non-crystalline InGaZnO4, H atom (of a hydroxyl; nearest O at 0.974 and 2.07 Å; its O has Ga at 1.96 Å (which has 4 O), Zn at 2.03 Å (4 O), Zn at 2.32 Å (4 O)) at an O vacancy holding two H (charge +2; as one H on metal and a hydroxyl; the missing O was bonded to 1 Ga and 3 Zn; nearest metals Zn at 1.8 Å, Zn at 1.9 Å, Zn at 2.7 Å, Ga at 3.1 Å and In at 3.4 Å); LAK on r2SCAN geometries (remark: such values missed their lab check, which had only other elements; a learned potential made the glass); ²H quadrupole coupling C_Q (eQV_zz/h) 0.272 MHz; η_Q 0.04